DFT results

We ran DFT-LDA on a neutral potassium vacancy (V(K)) in triclinic CsKTl₂O₂ (space group No. 2) (36-atom supercell, referenced to the pure elements) (remark: doubtful: it includes the strain energy of another functional's geometry) and found that its defect formation energy is 2.52 eV.
When a neutral gallium vacancy (V(Ga)) in trigonal lithium thiogallate (space group No. 156) (36-atom supercell, referenced to the pure elements) is calculated with DFT (PBEsol), the defect formation energy is 4.22 eV.
When a neutral H interstitial in ScAl2N3 (space group Immm) (30-atom cell, from the pure elements) is calculated with DFT (r2SCAN), the defect formation energy is 2.74 eV.
We ran DFT (PBE) on neutral hydrogen at an interstitial site (Hᵢ) in cubic perovskite barium zirconate (35-atom supercell, referenced to the pure elements) (remark: doubtful: it includes the strain energy of another functional's geometry) and found that its defect formation energy is 2.29 eV.